{"compound": "reaction Rh(acac)(cod)* → Rh(CH3C(O)CHC(CH2)O)(cod)* + H* on Rh(111) precovered with 0.6 acac per nm²", "system": "1.57 nm² cell, acac: acetylacetonate, cod: 1,5-cyclooctadiene", "method": "harmonic transition-state theory on rev-vdW-DF2", "remark": "this method missed its lab check on clean surfaces' barriers; any barrier to entering the layer is left out; may be too fast, as any rise to the separated fragments isn't counted", "log10 of the reactive uptake coefficient at 300 °C, excluding site blocking by the layer": 0.0}
{"compound": "the reaction MoF6* → MoF5* + F* on Mo(321) precovered with 10.8 H per nm²", "system": "1.11 nm² cell", "method": "harmonic transition-state theory on r²SCAN+rVV10//rev-vdW-DF2", "remark": "the same calculation in rev-vdW-DF2 missed its lab check on clean surfaces' barriers; may be too fast, as any rise to the separated fragments isn't counted; further bonds break past the saddle", "log10 of the reactive uptake coefficient at 300 °C, excluding site blocking by the layer": 0.0}
{"compound": "elementary reaction AlH(CH3)2* → AlH(CH3)* + CH3* on the Al-terminated (001) surface of θ-phase CuAl2 with copper preadsorbed at 21.9 atoms/nm²", "system": "surface cell area 1.46 nm²", "method": "harmonic transition-state theory on r²SCAN+rVV10//rev-vdW-DF2", "remark": "the same calculation in rev-vdW-DF2 missed its lab check on clean surfaces' barriers; the layer has a lower arrangement that the search missed; the surface itself rearranges; counts from the reactant's rearranged layer; the top may be too high, as its layer is in a higher form than the reactant's; the layer is metastable", "base-10 logarithm of the reactive sticking coefficient at 300 °C": 0.0}
{"compound": "reaction Ru(EtCp)(dmpd)* → Ru(cyclo[C(CHCH3)CHCHCHCH])(dmpd)* + H* on Ru(0001) precovered with 5.0 H per nm²", "system": "1.59 nm² cell, dmpd: 2,4-dimethylpentadienyl", "method": "harmonic transition-state theory on optB88-vdW//rev-vdW-DF2", "remark": "the same calculation in rev-vdW-DF2 missed its lab check on clean surfaces' barriers; the search may have missed a lower arrangement of the layer; any barrier to entering the layer is left out; may be too fast, as any rise to the separated fragments isn't counted", "log10 of the reactive uptake coefficient at 300 °C, excluding site blocking by the layer": 0.0}
{"compound": "reaction O2* → 2 O* on Ir(111) precovered with 1.9 (MeCp) per nm²", "system": "surface cell area 1.61 nm²", "method": "harmonic transition-state theory on rev-vdW-DF2", "remark": "this method missed its lab check on clean surfaces' barriers; any barrier to entering the layer is left out", "log10 of the reactive uptake coefficient at 300 °C, excluding site blocking by the layer": 0.0}